Calculated properties

We ran r²SCAN+rVV10 on NH3 on a single free h-BN sheet (molecular adsorption, coverage 0.74 nm⁻²) and found that its shortest nonbonded distance from N of the adsorbed species to B of the substrate surface is 3.12 Å and its largest Δd(N-H) on adsorption is 0.001 Å.